First-principles data

optB88-vdW//rev-vdW-DF2 gives SiH3SiH2SiH2 on TaSi2(10-12) with Si termination and an Br precoverage of 7.9 per nm² (1.53 nm² surface supercell) (remark: the same calculation in rev-vdW-DF2 missed its lab check on clean surfaces; the surface itself rearranges; the layer rearranges into a higher form than its reference, and a lower one may exist; an adsorbed state may be short-lived; the layer has a lower arrangement that the search missed; may include a further rebuilding of the surface) a change in adsorption energy from the clean surface (positive if weaker) of 1.30 eV.
rev-vdW-DF2 predicts that CH3CH2OH on Ru(0001) with 3.1 Me-amd nm⁻² preadsorbed (1.59 nm² cell, Me-amd: N,N'-dimethylacetamidinate) (remark: this method missed its lab check on clean surfaces; the clean surface's cell may differ in width; it binds differently on the clean surface) has a change in adsorption energy from the clean surface (positive if weaker) of 0.38 eV.